DFT results

Q: What does r²SCAN give for the (010) surface of Al3HfNiRh2Zr2 (space group Amm2) (18.2 Å film)?
A: The vacuum work function is 3.75 eV.